Relaxed structures from a DFT study of Si on P's site at the P core of the 90° Shockley partial in InP (F-43m)

They can include metastable forms and reference structures, such as a clean host or a free molecule. Learned potentials proposed many of the starting structures, and made any amorphous part.

The defect in the dipole's cell (In288P287Si, charge +1, net moment 2 μB), relaxed in r2SCAN:
576
Lattice="20.4103 -20.5032 0.021 22.9027 20.5032 -0.0398 0 0 16.707" pbc="T T T"
In 23.614 -16.655 0.014
P 11.414 -10.677 0.022
In 8.954 -6.376 0.015
In 30.709 -6.409 0.013
P 37.696 -3.926 0
P 8.864 -3.809 0.016
P 30.791 -3.849 -0.006
In 3.965 -2.983 0.01
In 1.119 0.427 0.007
P 36.886 2.936 -0.003
In 39.294 3.847 -0.023
In 17.37 3.898 -0.013
P 17.428 6.437 -0.001
P 24.597 6.419 -0.011
P 31.875 6.362 0.038
In 34.303 7.237 -0.01
In 19.827 7.282 -0.01
In 27.022 7.262 -0.006
P 12.649 9.804 -0.016
P 19.837 9.83 0
P 27.053 9.826 -0.008
In 15.046 10.636 0.032
In 22.235 10.693 -0.012
In 29.472 10.681 0.005
P 22.182 13.25 -0.016
P 29.444 13.249 -0.014
In 17.392 14.034 -0.004
In 24.586 14.102 -0.021
P 24.459 16.659 -0.036
In 19.641 17.494 -0.027
P 3.552 -0.443 0.076
In 8.25 0.432 0.055
In 14.638 0.632 0.141
In 31.868 3.778 0.097
P 15.01 13.174 0.09
In 33.208 -3.071 0.262
P 33.974 -0.605 0.917
In 11.935 0.629 1.624
P 36.039 -0.629 1.768
P 12.74 -3.75 1.938
In 12.665 -6.338 2.033
P 30.041 -0.489 1.99
In 25.369 0.446 1.988
P 11.416 3.084 2.025
In 6.749 3.907 2.04
In 9.056 7.302 2.028
P 17.633 -17.509 2.095
In 20.039 -16.65 2.101
P 19.916 -14.096 2.095
P 27.083 -14.055 2.069
In 15.026 -13.281 2.098
In 22.319 -13.241 2.094
P 15.035 -10.698 2.093
P 22.287 -10.684 2.087
P 29.449 -10.667 2.074
In 31.858 -9.879 2.083
In 10.209 -9.782 2.115
In 17.461 -9.838 2.094
In 24.685 -9.816 2.086
P 17.516 -7.267 2.096
P 24.722 -7.263 2.081
P 31.845 -7.348 2.086
P 10.224 -7.191 2.103
In 19.944 -6.416 2.088
In 27.124 -6.413 2.078
P 20.093 -3.853 2.089
P 27.23 -3.857 2.067
P 5.229 -3.817 2.108
In 36.521 -3.145 2.109
In 15.252 -2.975 2.052
In 22.521 -2.974 2.074
In 29.632 -3.03 2.079
In 7.647 -2.924 2.139
P 15.831 -0.458 2.108
P 22.923 -0.431 2.053
In 4.803 0.433 2.134
In 18.241 0.437 2.071
In 40.871 0.446 2.053
P 4.397 2.976 2.075
P 18.491 2.984 2.074
P 25.699 2.993 2.058
In 35.54 3.707 2.079
In 28.165 3.819 2.062
In 20.898 3.858 2.071
In 13.784 3.975 2.076
P 35.504 6.309 2.068
P 20.999 6.411 2.079
P 28.236 6.389 2.079
P 13.838 6.494 2.082
In 30.672 7.233 2.129
In 16.25 7.276 2.092
In 23.405 7.281 2.077
P 16.248 9.812 2.115
P 23.435 9.84 2.079
P 30.699 9.817 2.095
In 18.639 10.67 2.091
In 25.847 10.696 2.078
P 18.588 13.218 2.093
P 25.813 13.259 2.071
In 20.974 14.088 2.077
In 28.227 14.123 2.076
P 20.845 16.642 2.061
In 23.23 17.51 2.053
P 22.871 20.058 2.06
In 34.228 -6.525 2.219
P 33.027 2.881 2.241
P 7.274 -0.378 2.252
P 34.165 -3.992 2.401
In 32.357 0.403 2.637
P 12.358 -0.463 3.904
In 28.829 0.424 4.028
In 37.098 0.423 4.001
In 11.618 -2.939 4.093
P 26.434 -0.437 4.123
P 39.583 -0.437 4.067
P 14.929 2.99 4.127
In 39.289 3.832 4.134
In 24.498 3.858 4.147
In 10.24 3.975 4.136
P 10.253 6.504 4.119
P 24.447 16.65 4.146
In 19.643 17.526 4.138
P 21.238 -17.521 4.187
In 23.632 -16.659 4.189
P 16.277 -14.11 4.181
P 23.51 -14.106 4.182
In 18.695 -13.253 4.181
In 25.898 -13.242 4.175
P 11.417 -10.69 4.194
P 18.677 -10.691 4.177
P 25.855 -10.694 4.173
In 28.249 -9.858 4.167
In 13.831 -9.791 4.173
In 21.09 -9.835 4.175
P 21.141 -7.275 4.171
P 28.249 -7.321 4.17
P 13.86 -7.201 4.152
In 30.663 -6.58 4.182
In 16.308 -6.385 4.177
In 23.547 -6.403 4.167
In 9.023 -6.262 4.194
P 30.639 -4.061 4.159
P 37.71 -3.905 4.211
P 16.423 -3.811 4.18
P 23.686 -3.847 4.16
P 9.056 -3.648 4.2
In 3.945 -2.991 4.188
In 18.895 -2.983 4.169
In 26.096 -2.984 4.154
P 3.582 -0.443 4.193
P 19.315 -0.442 4.198
In 1.163 0.433 4.165
In 14.724 0.437 4.209
In 21.763 0.439 4.157
P 29.35 2.946 4.178
P 22.069 2.987 4.157
P 36.853 2.968 4.15
P 7.871 3.103 4.15
In 17.324 3.851 4.16
P 31.873 6.346 4.239
P 17.411 6.399 4.176
P 24.607 6.419 4.16
In 34.305 7.221 4.162
In 12.648 7.318 4.167
In 19.811 7.26 4.168
In 27.031 7.276 4.162
P 12.641 9.846 4.171
P 19.83 9.811 4.174
P 27.074 9.847 4.163
In 15.052 10.63 4.209
In 22.227 10.682 4.169
In 29.495 10.726 4.173
P 22.179 13.237 4.164
P 29.503 13.31 4.159
In 17.397 14.047 4.189
In 24.58 14.094 4.158
In 31.85 3.762 4.325
P 15.027 13.163 4.263
In 8.35 0.591 4.394
In 32.928 -3.119 4.484
P 32.247 -0.63 5.123
In 10.849 0.621 5.632
P 30.167 -0.629 5.944
P 36.128 -0.5 6.142
P 20.099 -3.853 6.246
In 29.588 -3.123 6.24
In 22.528 -2.979 6.249
P 22.921 -0.437 6.244
In 40.83 0.431 6.156
In 25.34 0.459 6.234
P 25.678 3.003 6.245
P 11.429 3.056 6.176
In 20.892 3.848 6.246
In 28.127 3.848 6.242
In 13.801 3.903 6.201
P 13.835 6.441 6.235
In 9.06 7.299 6.223
In 23.404 7.27 6.249
P 25.805 13.241 6.245
In 20.975 14.097 6.249
In 28.217 14.099 6.243
P 20.841 16.654 6.231
In 23.227 17.522 6.232
P 22.869 20.073 6.201
P 17.607 -17.52 6.266
In 20.021 -16.664 6.271
P 19.904 -14.106 6.271
P 27.084 -14.059 6.278
In 22.309 -13.251 6.27
In 15.069 -13.236 6.27
P 15.052 -10.666 6.257
P 22.278 -10.693 6.266
P 29.45 -10.666 6.259
In 31.853 -9.858 6.287
In 10.212 -9.784 6.281
In 17.477 -9.825 6.263
In 24.675 -9.826 6.259
P 17.527 -7.26 6.252
P 24.708 -7.274 6.259
P 31.845 -7.325 6.296
P 10.227 -7.192 6.278
In 19.953 -6.412 6.256
In 27.111 -6.442 6.262
In 12.666 -6.332 6.262
P 27.189 -3.891 6.257
P 5.207 -3.848 6.267
P 12.736 -3.74 6.268
In 15.237 -2.956 6.294
In 36.504 -3.046 6.279
In 7.614 -2.939 6.27
In 4.658 0.43 6.322
In 18.137 0.435 6.292
P 4.389 2.982 6.267
P 18.476 2.976 6.252
In 35.636 3.832 6.279
In 6.751 3.899 6.265
P 20.996 6.404 6.255
P 28.226 6.411 6.258
P 35.554 6.397 6.254
In 16.235 7.264 6.263
In 30.658 7.263 6.3
P 16.244 9.804 6.293
P 23.432 9.828 6.255
P 30.694 9.839 6.266
In 18.639 10.656 6.264
In 25.845 10.68 6.252
P 18.597 13.203 6.268
In 34.237 -6.514 6.367
P 7.044 -0.438 6.353
P 15.667 -0.408 6.395
P 33.216 2.935 6.422
P 34.185 -3.974 6.489
In 33.84 0.455 6.831
P 10.702 -0.424 8.043
P 26.619 -0.429 8.248
In 29.124 0.424 8.2
In 37.358 0.398 8.182
In 25.889 -13.195 8.35
P 25.873 -10.649 8.349
In 28.274 -9.806 8.345
P 21.136 -7.266 8.35
P 13.892 -7.244 8.328
In 16.332 -6.415 8.348
In 23.547 -6.399 8.349
P 16.477 -3.854 8.342
P 23.69 -3.838 8.34
In 18.927 -3.002 8.343
In 26.102 -2.957 8.34
In 11.287 -2.938 8.27
P 19.344 -0.462 8.334
P 39.754 -0.452 8.287
In 21.756 0.442 8.322
P 36.879 2.934 8.35
P 7.94 2.991 8.332
P 22.065 2.988 8.336
P 29.387 2.972 8.304
P 14.95 3.136 8.334
In 39.291 3.845 8.328
In 10.283 3.925 8.267
In 17.369 3.898 8.341
In 24.492 3.866 8.336
P 24.597 6.421 8.343
P 10.256 6.459 8.302
In 34.303 7.241 8.346
In 12.654 7.272 8.324
In 19.828 7.282 8.345
P 12.649 9.804 8.336
P 27.053 9.826 8.346
In 22.235 10.693 8.343
P 22.184 13.249 8.339
P 29.444 13.249 8.339
In 17.391 14.034 8.349
In 24.588 14.102 8.334
P 24.461 16.659 8.319
In 19.638 17.495 8.326
P 21.224 -17.523 8.362
In 23.614 -16.655 8.368
P 16.281 -14.097 8.363
P 23.512 -14.098 8.359
In 18.699 -13.245 8.362
P 11.414 -10.675 8.374
P 18.675 -10.681 8.356
In 13.84 -9.819 8.352
In 21.089 -9.828 8.354
P 28.303 -7.257 8.352
In 8.954 -6.376 8.368
In 30.705 -6.417 8.376
P 30.78 -3.859 8.364
P 37.693 -3.925 8.357
P 8.865 -3.809 8.37
In 3.966 -2.983 8.365
P 3.553 -0.443 8.43
In 1.121 0.427 8.363
In 8.252 0.432 8.409
P 17.428 6.437 8.352
P 31.876 6.367 8.381
In 27.022 7.263 8.351
P 19.838 9.83 8.355
In 15.045 10.639 8.381
In 29.473 10.681 8.36
P 15.007 13.179 8.437
In 14.638 0.632 8.496
In 31.867 3.786 8.455
In 33.184 -3.069 8.654
P 33.913 -0.593 9.263
In 11.936 0.63 9.977
P 35.993 -0.63 10.099
P 12.741 -3.75 10.292
P 30.072 -0.497 10.344
In 25.374 0.445 10.333
P 17.629 -17.51 10.446
P 19.914 -14.097 10.448
P 27.081 -14.058 10.423
In 22.317 -13.242 10.447
P 15.037 -10.693 10.446
P 22.285 -10.686 10.44
P 29.446 -10.672 10.428
In 31.855 -9.886 10.437
In 17.463 -9.835 10.447
In 24.683 -9.818 10.44
P 31.842 -7.359 10.443
P 17.517 -7.265 10.449
P 24.719 -7.265 10.435
In 19.945 -6.415 10.441
In 27.12 -6.414 10.437
In 12.665 -6.337 10.386
P 20.094 -3.852 10.441
P 27.227 -3.86 10.424
In 15.253 -2.974 10.405
In 22.523 -2.974 10.426
P 22.926 -0.431 10.399
In 18.242 0.438 10.425
In 40.857 0.444 10.402
P 4.397 2.974 10.428
P 18.491 2.985 10.428
P 25.705 2.992 10.41
P 11.416 3.084 10.378
In 35.53 3.721 10.431
In 28.174 3.815 10.426
In 6.749 3.905 10.393
In 20.899 3.858 10.426
In 13.784 3.976 10.429
P 35.51 6.321 10.421
P 20.999 6.411 10.434
P 28.24 6.387 10.432
P 13.838 6.495 10.435
In 9.055 7.298 10.381
In 16.249 7.277 10.443
In 23.406 7.281 10.433
P 23.435 9.839 10.434
P 30.701 9.815 10.447
In 18.637 10.672 10.444
In 25.848 10.695 10.433
P 18.586 13.219 10.447
P 25.814 13.258 10.426
In 20.971 14.09 10.43
In 28.228 14.122 10.431
P 20.842 16.644 10.414
In 23.228 17.511 10.406
P 22.861 20.058 10.409
In 20.036 -16.652 10.453
In 15.029 -13.275 10.453
In 10.21 -9.781 10.468
P 10.225 -7.19 10.456
P 5.229 -3.818 10.463
In 36.495 -3.145 10.458
In 29.629 -3.028 10.458
In 7.648 -2.924 10.493
P 15.833 -0.457 10.462
In 4.804 0.432 10.488
In 30.677 7.23 10.483
P 16.246 9.814 10.464
In 34.223 -6.531 10.571
P 7.275 -0.378 10.605
P 33.036 2.905 10.57
P 34.154 -4.011 10.768
In 32.39 0.43 11.093
P 12.358 -0.463 12.258
In 11.618 -2.938 12.446
P 39.568 -0.436 12.414
In 28.826 0.41 12.374
In 37.071 0.42 12.358
P 21.235 -17.523 12.539
In 23.629 -16.662 12.542
P 16.277 -14.111 12.534
P 23.506 -14.11 12.535
In 18.694 -13.255 12.534
In 25.895 -13.248 12.529
P 11.418 -10.685 12.548
P 18.677 -10.692 12.53
P 25.849 -10.701 12.527
In 28.243 -9.868 12.521
In 13.833 -9.787 12.526
In 21.089 -9.837 12.529
P 21.138 -7.277 12.524
P 28.239 -7.336 12.525
P 13.861 -7.198 12.505
In 30.65 -6.587 12.536
In 16.309 -6.383 12.53
In 23.544 -6.405 12.521
In 9.023 -6.262 12.548
P 30.649 -4.084 12.515
P 16.425 -3.81 12.533
P 23.68 -3.85 12.513
In 3.944 -2.991 12.541
In 18.897 -2.983 12.521
In 26.09 -2.985 12.508
P 3.578 -0.443 12.544
P 26.423 -0.44 12.466
In 1.158 0.431 12.514
In 21.769 0.437 12.509
P 29.368 2.937 12.529
P 14.929 2.991 12.481
P 22.073 2.986 12.51
P 36.845 2.97 12.499
P 7.87 3.102 12.504
In 39.282 3.829 12.485
In 17.323 3.852 12.514
In 24.503 3.853 12.501
In 10.239 3.974 12.49
P 17.41 6.401 12.529
P 24.61 6.416 12.514
P 10.252 6.502 12.473
In 34.307 7.227 12.517
In 12.647 7.315 12.521
In 19.81 7.261 12.522
In 27.035 7.273 12.516
P 12.64 9.843 12.525
P 19.829 9.812 12.528
P 27.076 9.845 12.516
In 22.226 10.682 12.522
In 29.498 10.722 12.527
P 22.177 13.238 12.517
P 29.504 13.307 12.513
In 17.39 14.055 12.541
In 24.579 14.094 12.511
P 24.446 16.65 12.498
In 19.633 17.529 12.488
P 37.701 -3.898 12.559
P 9.057 -3.649 12.554
P 19.32 -0.441 12.55
In 14.725 0.437 12.562
P 31.878 6.347 12.592
In 15.052 10.626 12.561
P 15.027 13.155 12.613
In 8.35 0.59 12.749
In 31.879 3.757 12.684
In 32.925 -3.054 12.832
Si 32.238 -0.625 13.507
In 10.848 0.62 13.986
P 30.09 -0.631 14.327
P 36.15 -0.491 14.522
In 40.824 0.429 14.503
P 11.428 3.055 14.53
P 17.603 -17.521 14.618
In 20.017 -16.666 14.624
P 19.903 -14.108 14.625
P 27.083 -14.062 14.631
In 22.307 -13.254 14.624
In 15.075 -13.228 14.623
P 15.056 -10.659 14.611
P 22.275 -10.697 14.62
P 29.449 -10.67 14.613
In 31.851 -9.861 14.641
In 10.213 -9.784 14.635
In 17.48 -9.821 14.616
In 24.672 -9.831 14.612
P 17.528 -7.258 14.606
P 24.701 -7.28 14.613
P 31.846 -7.331 14.647
P 10.228 -7.192 14.632
In 19.954 -6.411 14.61
In 27.103 -6.449 14.614
In 12.666 -6.332 14.616
P 20.098 -3.852 14.601
P 27.178 -3.903 14.609
P 5.206 -3.848 14.62
P 12.736 -3.739 14.622
In 29.573 -3.124 14.574
In 15.238 -2.955 14.647
In 22.527 -2.979 14.603
In 36.495 -3.039 14.632
In 7.613 -2.94 14.623
P 22.922 -0.438 14.598
In 18.141 0.435 14.644
In 25.345 0.455 14.585
P 4.387 2.981 14.62
P 18.476 2.977 14.605
P 25.686 3 14.598
In 20.893 3.847 14.598
In 28.139 3.843 14.586
In 35.642 3.846 14.635
In 6.749 3.897 14.619
In 13.8 3.903 14.555
P 13.834 6.441 14.59
P 20.996 6.403 14.608
P 28.23 6.408 14.611
P 35.564 6.41 14.607
In 9.059 7.296 14.577
In 16.235 7.264 14.618
In 23.405 7.268 14.601
P 16.243 9.803 14.648
P 23.432 9.827 14.607
P 30.696 9.835 14.622
In 18.636 10.659 14.616
In 25.845 10.68 14.604
P 18.593 13.205 14.618
P 25.804 13.241 14.597
In 20.972 14.099 14.601
In 28.217 14.098 14.595
P 20.837 16.656 14.58
In 23.224 17.522 14.583
P 22.865 20.073 14.552
In 34.242 -6.525 14.722
P 7.041 -0.438 14.707
P 15.669 -0.408 14.748
In 4.655 0.429 14.674
In 30.663 7.257 14.654
P 34.191 -4.001 14.818
P 33.24 2.957 14.792
In 33.826 0.436 15.184
P 10.7 -0.424 16.396
In 29.099 0.42 16.517
In 37.385 0.403 16.541
In 11.287 -2.938 16.623
P 39.775 -0.453 16.648
P 26.602 -0.429 16.618
In 10.282 3.924 16.621
P 21.223 -17.523 16.715
P 16.283 -14.095 16.716
P 23.512 -14.098 16.713
In 18.7 -13.244 16.716
In 25.89 -13.195 16.703
P 18.675 -10.68 16.71
P 25.874 -10.649 16.702
In 13.839 -9.819 16.706
In 21.089 -9.828 16.708
In 28.276 -9.804 16.697
P 21.135 -7.266 16.704
P 28.308 -7.255 16.702
P 13.892 -7.244 16.682
In 16.332 -6.415 16.702
In 23.545 -6.4 16.702
P 16.476 -3.853 16.697
P 23.686 -3.84 16.696
In 18.927 -3.001 16.697
In 26.097 -2.959 16.689
P 19.346 -0.462 16.688
In 21.76 0.441 16.676
P 7.939 2.991 16.686
P 22.066 2.988 16.689
P 29.385 2.967 16.66
P 14.95 3.136 16.687
In 24.493 3.864 16.685
P 10.255 6.459 16.657
In 12.653 7.273 16.679
